Computed values

Task: estimate the GW (G₀W₀@r²SCAN) result for LaAlO3 in Imma.
Answer: calculated band-gap energy 5.7 eV
When LaAlO3 (perovskite) is measured, the band gap is 5.6 eV (d-state bandgap).

Q: What does DD-RSH-CAM with spin-orbit coupling give for KLa5Ti5O18 in R3, rhombohedral?
A: The calculated band-gap energy is 5.1 eV.